Computed values

Within r²SCAN with HSE06 band edges, a vacancy on the cadmium sublattice in Be1 Cd2 O3 (Cmc2₁, orthorhombic) is found to have an unpaired electron count at charge +2 of 0.00, an unpaired electron count at charge -1 of 1 and an unpaired electron count at charge -2 of 0.00.
A selenium interstitial in Mo2 S1 Se3 (P3m1, trigonal) was studied in r²SCAN+rVV10 with HSE06 band edges, where its unpaired electron count at charge +1 equals 1, its unpaired electron count at charge 0 equals 0.00 and its unpaired electron count at charge -2 equals 0.00.
Within r²SCAN with HSE06 band edges, a vacancy on the gallium sublattice in luzonite-type InGa₃P₄ (P4̄3m, cubic) (remark: further charges may be stable) is found to have an unpaired electron count at charge +3 of 0.00, an unpaired electron count at charge +1 of 0.00, an unpaired electron count at charge -2 of 1 and an unpaired electron count at charge -3 of 0.00.
Bi vacancy in BiInS3 (P21/m) was studied in r²SCAN+rVV10 with HSE06 band edges, where its unpaired electron count at charge +2 equals 1, its unpaired electron count at charge +1 equals 0.00, its unpaired electron count at charge -1 equals 0.00 and its unpaired electron count at charge -3 equals 0.00.
O vacancy in V2O5 (Pnma) (site 4c at 0.29 0.25 0.88) was studied in r²SCAN+rVV10 with HSE06 band edges (remark: further charges may be stable), where its unpaired electron count at charge +2 equals 0.00 and its unpaired electron count at charge +1 equals 1.
A phosphorus atom occupying a sulfur lattice site in Pt1 S2 (R3̄m, rhombohedral) was studied in r²SCAN+rVV10 with HSE06 band edges, where its unpaired electron count at charge +1 equals 0.00, its unpaired electron count at charge 0 equals 1 and its unpaired electron count at charge -1 equals 0.00.
Sr vacancy in Sr2ScGaO5 (Ima2) was studied in r²SCAN with HSE06 band edges (remark: further charges may be stable), where its unpaired electron count at charge +2 equals 0.00, its unpaired electron count at charge 0 equals 0.00, its unpaired electron count at charge -1 equals 1 and its unpaired electron count at charge -2 equals 0.00.
Within r²SCAN+rVV10 with HSE06 band edges, an oxygen atom occupying a bismuth lattice site in Au3 Bi4 Sm3 (I4̄3d, cubic) (remark: further charges may be stable) is found to have an unpaired electron count at charge +1 of 0.00, an unpaired electron count at charge -1 of 0.00, an unpaired electron count at charge -2 of 1 and an unpaired electron count at charge -3 of 0.00.
A rubidium interstitial in Be2 O10 P3 Rb1 (C2/c, monoclinic) was studied in r²SCAN with HSE06 band edges (remark: further charges may be stable), where its unpaired electron count at charge +1 equals 0.00 and its unpaired electron count at charge 0 equals 1.
Within r²SCAN+rVV10 with HSE06 band edges, a vacancy on the sulfur sublattice in Na1 Rb1 S1 (P4/nmm, tetragonal) (remark: further charges may be stable) is found to have an unpaired electron count at charge +2 of 0.00, an unpaired electron count at charge +1 of 1 and an unpaired electron count at charge 0 of 0.00.
Within r²SCAN with HSE06 band edges, a lanthanum atom occupying a barium lattice site in Ba1 Ge1 O6 Te1 (P312, trigonal) is found to have an unpaired electron count at charge +1 of 0.00, an unpaired electron count at charge 0 of 1 and an unpaired electron count at charge -1 of 0.00.
Within r²SCAN+rVV10 with HSE06 band edges, a fluorine atom occupying a tellurium lattice site in Ba2 O1 Te1 (P4/nmm, tetragonal) is found to have an unpaired electron count at charge +1 of 0.00 and an unpaired electron count at charge 0 of 1.
Within r²SCAN with HSE06 band edges, an yttrium interstitial in La1 O12 Y7 (C2/c, monoclinic) (remark: further charges may be stable) is found to have an unpaired electron count at charge +3 of 0.00, an unpaired electron count at charge +2 of 1, an unpaired electron count at charge +1 of 2, an unpaired electron count at charge -1 of 2, an unpaired electron count at charge -2 of 1 and an unpaired electron count at charge -3 of 2.
Co on Ga's site in CdGaON (Pca21) was studied in r²SCAN with HSE06 band edges, where its unpaired electron count at charge +2 equals 0.00, its unpaired electron count at charge +1 equals 5 and its unpaired electron count at charge 0 equals 4.
A magnesium atom occupying a lanthanum lattice site in α-La₂S₃ (site 4c at 0.26 0.25 0.96) was studied in r²SCAN+rVV10 with HSE06 band edges, where its unpaired electron count at charge +1 equals 0.00, its unpaired electron count at charge 0 equals 1 and its unpaired electron count at charge -1 equals 0.00.
A vanadium atom occupying a magnesium lattice site in Ca2 Mg1 O6 W1 (P2₁/c, monoclinic) was studied in r²SCAN with HSE06 band edges (remark: further charges may be stable), where its unpaired electron count at charge +3 equals 0.00, its unpaired electron count at charge +2 equals 1, its unpaired electron count at charge +1 equals 2 and its unpaired electron count at charge 0 equals 3.
Within r²SCAN with HSE06 band edges, In on Hg's site in Hg2P2O7·2H2O (P-1) (site 2i at 0.26 0.64 0.26) (remark: further charges may be stable) is found to have an unpaired electron count at charge +1 of 0.00 and an unpaired electron count at charge 0 of 1.
Within r²SCAN+rVV10 with HSE06 band edges, a vacancy on the boron sublattice in B2 Ba1 Se4 (Cc, monoclinic) (site 4a at 0.31 0.14 0.59) is found to have an unpaired electron count at charge -1 of 0.00, an unpaired electron count at charge -2 of 1 and an unpaired electron count at charge -3 of 0.00.
A vacancy on the gallium sublattice in Ga1 Ge1 O3 (P3̄1m, trigonal) was studied in r²SCAN with HSE06 band edges, where its unpaired electron count at charge -2 equals 1 and its unpaired electron count at charge -3 equals 0.00.
Within r²SCAN with HSE06 band edges, Ge vacancy in BaGe2O5 (Cmce) (site 8f at 0 -0.0 0.36) is found to have an unpaired electron count at charge +2 of 0.00, an unpaired electron count at charge +1 of 1, an unpaired electron count at charge 0 of 0.00, an unpaired electron count at charge -1 of 1, an unpaired electron count at charge -2 of 0.00 and an unpaired electron count at charge -3 of 1.
A chlorine atom occupying an oxygen lattice site in C₁₅H₁₅NO₈ (P1̄, triclinic) (site 2i at 0.24 0.18 0.46) was studied in r²SCAN+rVV10 with HSE06 band edges, where its unpaired electron count at charge +1 equals 0.00, its unpaired electron count at charge 0 equals 1 and its unpaired electron count at charge -1 equals 0.00.
Within r²SCAN+rVV10 with HSE06 band edges, an indium atom occupying a cadmium lattice site in Be1 Cd3 Te4 (I4̄2m, tetragonal) (site 4d at 0 0.5 0.25) is found to have an unpaired electron count at charge +1 of 0.00, an unpaired electron count at charge 0 of 1 and an unpaired electron count at charge -1 of 0.00.
A europium atom occupying an indium lattice site in wurtzite InP was studied in r²SCAN+rVV10 with HSE06 band edges, where its unpaired electron count at charge 0 equals 6 and its unpaired electron count at charge -1 equals 7.
A chromium atom occupying a hafnium lattice site in Hf3 O8 Ti1 (P1̄, triclinic) (site 2i at 0.22 0.79 0.77) was studied in r²SCAN with HSE06 band edges, where its unpaired electron count at charge +2 equals 0.00, its unpaired electron count at charge +1 equals 1, its unpaired electron count at charge 0 equals 2 and its unpaired electron count at charge -1 equals 3.